Relaxed structures from a DFT study of an O vacancy near the interface of amorphous Al2O3 on ZnO(11-20)

They can include metastable forms and reference structures, such as a clean host or a free molecule. Learned potentials proposed many of the starting structures, and made any amorphous part.

A reaction's end (Al50H2O138Zn64, charge +2), relaxed in r2SCAN:
254
Lattice="11.2082 0 0 0 10.4233 0 0 0 24.4161" pbc="T T T"
Zn 7.553 2.699 0.246
O 3.957 7.163 0.51
O 9.685 1.735 0.579
Zn 3.844 5.163 0.614
O 7.58 10.05 0.611
Zn 9.573 10.2 0.578
O 7.568 4.592 0.729
O 3.798 2.087 0.85
Zn 1.877 2.619 0.781
O 1.884 4.62 0.753
O 9.489 7.27 0.832
Zn 2.004 7.918 0.759
Zn 7.661 7.929 0.815
O 2.011 9.818 0.804
Zn 3.756 0.08 0.934
Zn 9.325 5.238 0.91
O 6.724 2.091 2.203
Zn 10.345 2.535 2.24
Zn 4.828 7.818 2.239
Zn 6.737 0.141 2.305
O 4.732 4.662 2.299
Zn 6.641 5.209 2.255
O 6.682 7.207 2.343
O 4.885 9.806 2.346
O 10.385 9.777 2.347
Zn 1.033 10.412 2.336
O 1.038 1.976 2.377
Zn 4.886 2.696 2.399
O 10.412 4.532 2.374
O 1.131 7.188 2.425
Zn 10.488 7.822 2.416
Zn 1.043 5.235 2.454
Zn 7.616 2.656 3.843
Zn 3.899 0.008 3.943
O 9.469 1.983 3.921
O 7.584 4.628 3.947
O 3.917 7.224 3.903
Zn 7.623 7.832 3.913
O 7.611 9.813 3.926
Zn 9.483 0.008 3.95
O 3.901 1.991 3.958
Zn 2.021 2.589 3.958
O 2.02 4.569 4.009
Zn 3.866 5.247 3.953
Zn 9.46 5.195 3.977
O 9.486 7.18 4.006
Zn 2.055 7.86 4
O 2.026 9.826 3.983
Zn 6.685 0.061 5.521
O 6.703 2.029 5.522
Zn 10.421 2.604 5.516
Zn 4.811 7.843 5.53
Zn 1.083 -0.001 5.584
O 1.077 1.975 5.583
Zn 4.823 2.626 5.566
O 4.801 4.606 5.583
O 10.415 4.583 5.6
Zn 1.079 5.199 5.609
Zn 6.669 5.21 5.552
O 1.129 7.179 5.621
O 6.677 7.198 5.577
Zn 10.491 7.813 5.563
O 4.839 9.811 5.564
O 10.417 9.789 5.591
Zn 7.811 7.941 6.893
Zn 7.627 2.628 7.138
Zn 3.891 0.012 7.163
Zn 9.531 0.029 7.217
O 3.901 1.991 7.198
O 9.491 1.996 7.165
Zn 2.027 2.603 7.169
O 2.017 4.579 7.235
O 7.591 4.636 7.221
Zn 3.879 5.19 7.209
Zn 9.497 5.171 7.224
O 3.941 7.178 7.199
O 9.511 7.161 7.198
Zn 2.048 7.803 7.233
O 2.034 9.775 7.198
O 7.642 9.819 7.158
Zn 4.919 7.833 8.73
O 4.857 9.764 8.74
O 1.109 1.966 8.805
O 6.717 1.957 8.768
Zn 4.848 2.574 8.811
Zn 10.443 2.567 8.776
Zn 6.655 5.195 8.817
O 1.074 7.144 8.844
Zn 10.411 7.795 8.817
O 10.447 9.764 8.836
Zn 1.103 10.411 8.802
Zn 6.715 10.401 8.803
O 10.419 4.544 8.854
O 4.809 4.582 8.864
Zn 1.087 5.157 8.861
H 6.538 7.092 9.113
Zn 7.661 2.601 10.348
O 3.901 7.157 10.334
O 7.701 9.645 10.337
O 9.495 1.855 10.368
Zn 2.123 2.569 10.353
O 7.583 4.592 10.398
O 9.421 7.105 10.383
Zn 1.999 7.81 10.404
O 2.005 9.755 10.414
O 3.977 1.909 10.452
O 2.047 4.565 10.485
Zn 3.928 5.131 10.537
Zn 9.487 5.109 10.497
Zn 3.915 10.325 10.469
Zn 9.537 10.289 10.507
Zn 7.556 7.737 10.679
H 4.374 7.757 10.975
O 5.069 9.249 11.564
Zn 10.534 2.379 11.917
Zn 6.683 10.23 11.945
O 1.216 1.814 11.977
O 6.753 1.817 11.97
O 10.514 4.337 12.041
Zn 10.439 7.602 11.994
Zn 4.866 2.497 12.137
Zn 1.091 10.242 12.124
O 4.885 4.552 12.172
Zn 1.112 5.143 12.184
Zn 6.784 5.175 12.164
O 1.194 7.188 12.162
O 10.376 9.575 12.221
O 6.813 7.146 12.476
O 8.015 4.083 13.141
O 9.291 6.472 13.153
Zn 5.184 8.197 13.212
O 2.6 9.464 13.208
O 9.33 1.538 13.374
O 3.604 1.675 13.426
Al 7.743 2.388 13.365
Al 2.055 2.507 13.423
O 2.446 4.246 13.366
O 3.736 6.863 13.454
Al 2.222 7.784 13.529
O 7.785 9.47 13.488
Al 9.681 4.778 13.635
Al 3.981 5.094 13.702
Al 8.071 7.624 13.761
Al 9.546 9.996 13.957
Al 3.651 0.089 14.178
O 0.618 2.855 14.342
O 0.218 5.542 14.33
O 5.274 9.87 14.363
O 11.155 0.243 14.556
O 6.699 1.846 14.674
Al 10.413 1.938 14.837
O 9.676 8.289 14.783
O 4.948 4.186 14.874
O 1.224 8.118 15.01
Al 6.865 0.045 15.123
O 9.56 3.668 15.079
Al 10.975 7.072 15.088
Al 1.341 4.341 15.287
O 7.457 7.154 15.336
O 8.663 0.143 15.533
O 2.594 0.269 15.648
O 2.84 5.524 15.648
Al 1.011 9.832 15.681
Al 6.146 3.067 15.873
O 2.476 3.002 15.977
O 4.946 7.635 16.245
Al 3.815 4.109 16.307
O 6.895 4.694 16.385
Al 6.262 6.376 16.503
O 10.32 1.835 16.626
O 10.268 6.628 16.639
Al 8.75 7.557 16.558
Al 10.114 3.581 16.76
O 0.422 4.454 16.834
O 6.37 10.241 16.833
Al 3.18 1.54 16.917
O 4.69 2.617 16.905
Al 3.487 6.723 16.952
Al 9.554 0.219 17.097
O 7.235 2.407 17.24
O 0.031 9.779 17.186
O 4.642 5.376 17.467
Al 5.075 9.085 17.548
O 1.814 6.836 17.701
O 8.935 8.892 17.713
O 3.983 0.048 17.831
O 7.366 6.956 17.805
Al 7.498 4.025 17.875
Al 0.258 5.936 17.966
O 9.209 4.279 18.114
Al 6.981 0.942 18.189
O 4 7.867 18.425
O 2.186 1.573 18.46
O 8.7 0.725 18.625
Al 11.149 9.027 18.827
O 2.859 4.146 18.86
Al 7.712 8.311 18.896
Al 4.584 4.482 19.047
Al 1.377 3.047 19.13
O 10.752 7.295 19.104
Al 2.455 7.649 19.149
O 6.263 9.342 19.092
Al 2.886 0.113 19.205
O 6.331 4.08 19.193
O 0.42 4.73 19.348
O 1.694 9.22 19.293
O 10.928 2.362 19.416
Al 10.017 3.927 19.739
O 6.308 1.467 19.915
Al 9.714 1.244 20.096
O 10.439 9.935 20.177
O 8.68 2.77 20.304
Al 7.004 3.08 20.544
O 2.236 6.625 20.477
O 8.201 7.776 20.488
Al 5.742 10.306 20.51
Al 9.841 6.964 20.622
Al 2.422 4.805 20.698
O 3.947 10.295 20.671
O 4.276 4.732 20.78
O 1.843 3.059 20.884
O 9.518 5.233 20.872
O 6.917 4.373 21.787
O 11.072 7.632 21.753
O 6.674 9.651 21.852
O 1.408 0.167 22.027
O 10.142 1.145 21.974
Al 10.909 9.909 21.952
Al 5.343 5.081 22.125
O 5.494 6.844 22.137
Al 1.639 7.092 22.136
Al 7.138 7.787 22.122
Al 1.683 1.97 22.207
O 1.892 5.275 22.375
Al 3.157 10.109 22.355
Al 8.691 4.934 22.471
O 2.963 8.27 22.527
O 3.333 1.572 22.729
O 8.509 6.778 22.761
O 8.81 3.301 23.101
Al 10.136 2.254 23.361
Al 4.606 7.917 23.406
O 10.191 9.207 23.439
O 0.693 2.766 23.486
O 4.663 4.171 23.51
Al 10.253 7.35 23.544
O 6.154 1.569 23.629
O 10.331 5.316 23.576
O 4.541 9.804 23.584
Al 6.386 10.156 23.625
Al 4.584 2.394 23.68
Al 0.874 5.077 23.764
O 6.419 8.24 23.812
O 0.9 6.982 23.907

A reaction's end (Al50H2O138Zn64, charge +2), relaxed in r2SCAN:
254
Lattice="11.2082 0 0 0 10.4233 0 0 0 24.4161" pbc="T T T"
Zn 7.531 2.709 0.218
O 3.942 7.167 0.499
O 9.698 1.742 0.569
Zn 3.824 5.169 0.596
O 7.576 10.058 0.586
Zn 9.568 10.212 0.572
O 1.872 4.615 0.741
O 7.563 4.608 0.688
Zn 1.99 7.917 0.741
O 3.79 2.089 0.838
Zn 1.873 2.619 0.768
O 9.482 7.277 0.833
Zn 7.655 7.932 0.78
O 2.004 9.816 0.796
Zn 3.747 0.084 0.912
Zn 9.319 5.246 0.92
O 6.727 2.093 2.171
Zn 10.349 2.533 2.231
Zn 6.633 5.212 2.216
Zn 4.822 7.82 2.216
Zn 6.736 0.141 2.279
O 4.73 4.662 2.273
O 6.674 7.206 2.311
O 4.886 9.806 2.318
O 10.381 9.779 2.341
Zn 1.028 10.41 2.325
O 1.039 1.972 2.365
Zn 4.889 2.697 2.372
O 10.415 4.528 2.365
Zn 1.044 5.236 2.439
O 1.128 7.188 2.418
Zn 10.489 7.826 2.409
Zn 7.625 2.655 3.803
Zn 3.899 0.003 3.908
Zn 9.482 0.004 3.945
O 3.91 1.985 3.93
O 9.474 1.978 3.915
Zn 2.032 2.582 3.939
O 7.589 4.624 3.899
Zn 3.873 5.248 3.926
O 3.926 7.222 3.893
Zn 7.62 7.821 3.869
O 7.614 9.801 3.898
O 2.033 4.56 3.985
Zn 9.465 5.188 3.967
O 9.482 7.173 3.998
Zn 2.067 7.859 3.98
O 2.027 9.823 3.97
Zn 6.683 0.039 5.489
O 6.703 2.002 5.471
Zn 4.836 2.634 5.526
Zn 10.441 2.596 5.5
Zn 6.689 5.201 5.513
Zn 4.825 7.825 5.527
Zn 10.501 7.797 5.544
O 4.844 9.789 5.521
O 1.094 1.967 5.569
O 4.818 4.612 5.556
O 10.434 4.573 5.577
Zn 1.098 5.177 5.587
O 1.128 7.158 5.588
O 6.695 7.188 5.554
O 10.418 9.771 5.582
Zn 1.08 10.418 5.568
Zn 7.886 7.987 6.774
Zn 3.876 0.011 7.082
O 3.898 1.975 7.134
Zn 7.691 2.507 7.06
O 7.663 4.535 7.106
O 7.654 9.836 7.141
Zn 9.568 0 7.237
O 9.555 1.962 7.165
Zn 2.026 2.597 7.168
O 2.03 4.572 7.219
Zn 3.892 5.188 7.182
Zn 9.535 5.16 7.211
O 3.917 7.175 7.18
O 9.535 7.154 7.206
Zn 1.998 7.782 7.205
O 2.033 9.754 7.177
Zn 6.708 4.601 8.735
O 4.847 9.816 8.688
O 1.148 1.938 8.812
O 6.746 1.972 8.751
Zn 4.818 2.469 8.767
Zn 10.488 2.563 8.785
O 4.817 4.498 8.797
O 10.444 4.542 8.843
Zn 10.456 7.779 8.837
Zn 4.423 7.982 8.842
O 10.477 9.743 8.844
Zn 1.132 10.381 8.809
Zn 6.731 10.364 8.826
Zn 1.112 5.151 8.857
H 7.386 6.953 8.934
O 1.119 7.136 8.863
H 6.654 7.13 8.868
O 7.673 4.453 10.346
O 9.602 1.847 10.396
O 3.98 1.936 10.432
Zn 7.733 2.423 10.401
Zn 2.108 2.549 10.404
O 3.952 7.044 10.408
O 9.511 7.098 10.428
O 2.061 9.695 10.387
O 7.747 9.775 10.361
Zn 3.909 10.386 10.444
O 2.044 4.529 10.472
Zn 3.932 5.074 10.461
Zn 9.535 5.091 10.512
Zn 2.074 7.729 10.473
Zn 9.632 10.293 10.557
Zn 7.877 8.008 11.02
O 5.093 9.503 11.594
O 1.278 1.788 12.049
Zn 10.604 2.377 11.979
Zn 6.817 5.06 12.034
O 6.8 1.83 12.057
Zn 4.894 2.43 12.129
O 10.556 4.348 12.067
O 4.918 4.477 12.108
Zn 10.521 7.586 12.084
Zn 4.882 7.72 12.118
Zn 1.223 10.216 12.134
Zn 1.168 5.107 12.195
O 1.248 7.144 12.216
O 10.547 9.564 12.217
Zn 6.671 10.252 12.249
O 6.774 7.014 12.322
O 8.063 4.126 13.13
O 8.088 9.195 13.128
O 9.289 6.486 13.18
O 2.71 9.397 13.21
O 9.343 1.53 13.387
O 3.655 1.638 13.419
Al 7.798 2.448 13.427
O 2.477 4.21 13.374
O 3.759 6.762 13.409
Al 2.113 2.47 13.546
Al 4.036 5.019 13.618
Al 2.295 7.738 13.581
Al 9.718 4.804 13.661
Al 7.937 7.508 13.689
Al 9.593 9.886 13.946
Al 3.801 0.031 14.137
O 0.606 2.86 14.352
O 0.224 5.542 14.383
O 5.492 10.096 14.359
O 11.151 0.228 14.594
Al 10.418 1.923 14.83
O 6.78 2.014 14.781
O 4.94 4.237 14.898
O 9.79 8.279 14.918
O 9.558 3.678 15.091
O 1.313 8.108 15.059
Al 11.062 7.069 15.186
Al 1.322 4.337 15.327
O 7.447 7.212 15.327
Al 6.791 0.285 15.353
O 8.566 0.038 15.468
O 2.654 0.257 15.601
O 2.769 5.54 15.729
Al 1.052 9.833 15.691
O 2.515 2.976 15.879
Al 6.153 3.206 15.927
Al 3.785 4.151 16.32
O 4.935 7.723 16.316
O 6.899 4.804 16.38
Al 6.246 6.471 16.495
Al 8.803 7.585 16.496
O 10.22 1.797 16.6
O 10.281 6.578 16.688
Al 10.069 3.549 16.786
Al 3.208 1.535 16.887
O 4.693 2.676 16.942
O 0.425 4.362 16.907
Al 3.457 6.759 16.994
O 6.344 10.408 17.018
Al 9.511 0.168 17.063
O 0.025 9.777 17.184
O 7.273 2.573 17.3
O 4.638 5.423 17.472
Al 5.05 9.107 17.643
O 1.766 6.852 17.734
O 8.92 8.892 17.707
O 3.943 0.057 17.843
O 7.394 6.927 17.806
Al 7.502 4.225 17.91
Al 0.233 5.918 18.008
O 9.232 4.346 18.145
Al 7.018 1.133 18.25
O 2.155 1.587 18.399
O 3.939 7.885 18.466
O 8.701 0.738 18.613
O 2.842 4.156 18.802
Al 11.115 9.034 18.826
Al 7.696 8.29 18.893
Al 4.561 4.51 19.038
Al 1.361 3.059 19.076
O 10.728 7.303 19.128
Al 2.84 0.145 19.203
O 6.322 4.15 19.223
Al 2.398 7.676 19.175
O 6.198 9.219 19.155
O 1.651 9.253 19.316
O 10.906 2.386 19.378
O 0.44 4.751 19.419
Al 10.012 3.943 19.765
O 6.298 1.486 19.932
Al 9.711 1.257 20.08
O 10.409 9.944 20.178
O 8.666 2.779 20.301
O 2.206 6.641 20.492
O 8.189 7.777 20.494
Al 5.722 10.296 20.497
Al 6.996 3.119 20.557
Al 9.82 6.969 20.639
Al 2.349 4.813 20.661
O 3.923 10.322 20.663
O 1.841 3.037 20.836
O 4.221 4.74 20.766
O 9.492 5.239 20.895
O 6.887 4.393 21.806
O 11.051 7.635 21.767
O 6.665 9.667 21.847
Al 10.894 9.921 21.948
O 1.389 0.179 22.023
O 10.146 1.167 21.961
Al 5.297 5.096 22.104
O 5.467 6.857 22.125
Al 1.615 7.085 22.148
Al 7.117 7.797 22.109
Al 1.665 1.985 22.184
Al 3.135 10.119 22.345
O 1.847 5.259 22.355
Al 8.661 4.948 22.498
O 2.933 8.278 22.533
O 3.305 1.584 22.727
O 8.486 6.795 22.775
O 8.783 3.294 23.085
Al 10.125 2.269 23.349
Al 4.584 7.928 23.393
O 10.185 9.218 23.44
O 0.679 2.807 23.463
O 4.634 4.18 23.494
Al 10.243 7.357 23.545
O 6.133 1.579 23.616
O 10.302 5.311 23.58
O 4.524 9.815 23.565
Al 6.371 10.167 23.608
Al 4.564 2.404 23.663
Al 0.845 5.039 23.748
O 6.393 8.251 23.802
O 0.882 6.964 23.91

A reaction's end (Al50H2O138Zn64, charge +2), relaxed in r2SCAN:
254
Lattice="11.2082 0 0 0 10.4233 0 0 0 24.4161" pbc="T T T"
Zn 7.505 2.714 0.221
O 3.931 7.17 0.519
O 9.687 1.735 0.591
Zn 3.813 5.169 0.594
O 7.56 10.054 0.592
Zn 9.552 10.207 0.584
O 7.543 4.606 0.718
O 3.77 2.088 0.841
Zn 1.851 2.619 0.779
O 1.858 4.622 0.757
Zn 1.975 7.919 0.76
Zn 7.629 7.932 0.81
O 1.993 9.815 0.829
Zn 3.738 0.08 0.91
Zn 9.302 5.244 0.927
O 9.461 7.278 0.852
O 6.709 2.089 2.185
Zn 10.337 2.534 2.244
Zn 6.62 5.233 2.236
Zn 4.81 7.827 2.234
Zn 6.724 0.136 2.284
O 4.717 4.665 2.278
O 4.869 9.813 2.336
Zn 1.017 10.417 2.349
O 1.03 1.982 2.395
Zn 4.873 2.698 2.367
O 10.4 4.529 2.381
O 1.114 7.192 2.447
O 6.667 7.224 2.373
Zn 10.469 7.826 2.427
O 10.372 9.781 2.356
Zn 1.027 5.241 2.451
Zn 7.615 2.658 3.801
Zn 3.888 0.016 3.92
O 3.899 2 3.944
O 9.466 1.989 3.943
O 7.572 4.626 3.918
Zn 3.854 5.262 3.909
O 3.902 7.236 3.922
O 7.607 9.807 3.905
Zn 9.472 0.01 3.953
Zn 2.021 2.599 3.962
O 2.015 4.58 4.015
Zn 9.451 5.19 3.978
O 9.478 7.17 4.022
Zn 7.621 7.827 3.957
Zn 2.03 7.868 4.019
O 2.021 9.834 3.999
Zn 6.694 0.001 5.507
O 6.692 1.979 5.475
Zn 4.845 2.647 5.517
Zn 10.451 2.602 5.519
Zn 6.681 5.253 5.512
Zn 4.827 7.846 5.528
Zn 1.067 0.008 5.587
O 1.105 1.985 5.609
O 4.812 4.627 5.555
O 10.421 4.579 5.597
Zn 1.064 5.219 5.599
O 6.694 7.225 5.645
Zn 10.428 7.806 5.602
O 4.829 9.814 5.554
O 10.416 9.782 5.586
O 1.1 7.196 5.655
Zn 7.751 2.51 6.98
Zn 3.852 0.016 7.099
O 7.672 4.521 7.065
Zn 3.803 5.278 7.055
O 9.577 1.94 7.193
O 3.907 2.023 7.154
Zn 2.01 2.616 7.218
O 2.016 4.595 7.24
Zn 9.531 5.2 7.222
O 3.953 7.249 7.241
O 9.453 7.181 7.247
Zn 7.635 7.866 7.206
O 2.019 9.801 7.216
O 7.634 9.832 7.175
Zn 9.548 10.385 7.231
Zn 2.029 7.828 7.256
Zn 6.83 4.448 8.73
Zn 6.799 0.055 8.81
O 6.784 2.134 8.774
Zn 4.846 2.207 8.781
Zn 10.484 2.555 8.826
O 10.427 4.537 8.848
O 4.887 4.881 8.833
Zn 10.463 7.782 8.827
Zn 4.86 8.025 8.8
O 4.872 9.971 8.771
Zn 1.091 10.42 8.841
O 1.164 1.977 8.879
Zn 1.085 5.171 8.879
H 5.038 5.838 8.92
O 1.121 7.152 8.882
H 6.66 7.507 8.86
O 10.448 9.751 8.864
Zn 3.85 0.009 10.445
O 3.991 2.02 10.447
O 7.673 4.485 10.392
O 9.491 7.102 10.399
O 4.01 7.167 10.365
O 2.042 9.735 10.399
O 7.675 9.76 10.376
O 9.626 1.833 10.453
Zn 7.797 2.475 10.505
Zn 2.085 2.575 10.525
O 2.008 4.567 10.501
Zn 9.55 5.108 10.529
Zn 2.087 7.775 10.469
Zn 7.69 7.817 10.545
Zn 3.81 5.19 10.644
Zn 9.593 10.264 10.586
O 4.916 9.751 11.91
O 6.793 1.844 12.078
Zn 10.664 2.365 12.057
O 10.516 4.339 12.083
O 4.892 4.559 12.14
Zn 6.79 5.109 12.061
Zn 10.457 7.605 12.082
Zn 4.866 7.778 12.078
O 1.332 1.78 12.16
Zn 4.906 2.546 12.156
O 6.727 7.098 12.197
O 1.22 7.16 12.213
O 10.538 9.58 12.202
Zn 1.191 10.245 12.174
Zn 6.788 10.246 12.163
Zn 1.128 5.096 12.281
O 8.002 4.132 13.14
O 9.203 6.485 13.144
O 8.108 9.233 13.133
O 2.675 9.409 13.188
O 9.311 1.528 13.413
O 3.755 1.607 13.392
O 2.474 4.157 13.371
O 3.744 6.798 13.373
Al 7.775 2.454 13.477
Al 4.152 10.323 13.534
Al 7.867 7.553 13.583
Al 2.277 7.769 13.576
Al 9.652 4.818 13.66
Al 3.968 5.054 13.692
Al 2.202 2.384 13.815
Al 9.595 9.92 13.919
O 0.563 2.872 14.35
O 0.209 5.552 14.341
O 5.602 9.97 14.39
O 11.109 0.247 14.598
O 6.788 1.993 14.838
O 9.916 8.299 14.822
Al 10.397 1.933 14.853
O 4.928 4.199 14.873
O 9.51 3.693 15.084
O 1.364 8.126 15.085
Al 11.154 7.071 15.178
Al 1.269 4.338 15.304
O 7.506 7.301 15.312
Al 6.799 0.265 15.396
O 8.56 10.378 15.498
O 2.775 5.541 15.645
O 2.452 0.385 15.653
Al 1.005 9.866 15.716
O 2.515 2.982 15.755
Al 6.164 3.212 15.976
Al 3.783 4.13 16.284
O 6.88 4.846 16.262
O 4.97 7.706 16.31
Al 8.953 7.76 16.285
Al 6.295 6.51 16.43
O 10.139 1.803 16.609
O 10.296 6.636 16.645
Al 9.966 3.56 16.799
Al 3.175 1.484 16.858
O 4.651 2.658 16.933
O 0.361 4.361 16.87
Al 3.451 6.741 16.971
O 6.327 0.07 17.066
Al 9.449 0.165 17.093
O 11.107 9.727 17.201
O 7.283 2.74 17.367
O 4.553 5.365 17.459
Al 5.028 9.11 17.632
O 1.738 6.799 17.708
O 8.709 8.797 17.665
O 3.913 0.035 17.828
Al 7.436 4.574 17.928
Al 0.184 5.901 17.995
O 7.219 6.596 17.984
Al 7.023 1.253 18.241
O 9.203 4.435 18.158
O 2.144 1.59 18.413
O 3.889 7.87 18.409
O 8.673 0.726 18.623
O 2.784 4.143 18.845
Al 7.594 8.096 18.876
Al 11.113 9.033 18.864
Al 4.505 4.499 19.044
Al 1.327 3.039 19.102
O 10.694 7.306 19.121
Al 2.363 7.646 19.142
O 6.144 9.105 19.142
Al 2.83 0.138 19.193
O 6.263 4.181 19.236
O 1.639 9.239 19.298
O 10.865 2.383 19.363
O 0.4 4.745 19.412
Al 9.973 3.945 19.757
O 6.281 1.476 19.92
Al 9.682 1.258 20.09
O 10.388 9.945 20.194
O 8.642 2.777 20.313
Al 6.967 3.133 20.522
O 2.172 6.641 20.486
O 8.157 7.727 20.497
Al 5.726 10.256 20.451
Al 9.803 6.959 20.641
O 3.918 10.304 20.648
Al 2.309 4.807 20.667
O 4.177 4.735 20.782
O 1.776 3.033 20.867
O 9.478 5.231 20.911
O 6.869 4.38 21.81
O 11.029 7.633 21.773
O 6.644 9.647 21.838
O 1.378 0.16 22.029
O 10.137 1.172 21.976
Al 10.876 9.921 21.962
Al 5.276 5.084 22.101
O 5.451 6.844 22.141
Al 1.598 7.091 22.145
Al 7.099 7.781 22.115
Al 1.643 1.967 22.203
Al 3.134 10.11 22.329
O 1.823 5.269 22.365
Al 8.638 4.94 22.501
O 2.925 8.271 22.538
O 3.295 1.573 22.722
O 8.468 6.786 22.795
O 8.774 3.298 23.117
Al 10.114 2.266 23.371
Al 4.571 7.921 23.402
O 0.671 2.779 23.496
O 4.62 4.173 23.502
O 10.165 9.216 23.451
O 6.117 1.572 23.632
O 10.292 5.315 23.6
Al 10.218 7.355 23.556
O 4.511 9.809 23.57
Al 6.358 10.159 23.602
Al 4.547 2.396 23.663
Al 0.834 5.067 23.768
O 6.38 8.245 23.814
O 0.867 6.978 23.922
